DFT results

PET-OMat-S (machine-learned potential) predicts that TiZrHf₂S₂Se₆ [Cm] (remark: doubtful: it includes the strain energy of another functional's geometry) has an energy of mixing from HfZrSSe3 and HfTiSSe3 in the C2/m structure of 2.941 meV/atom.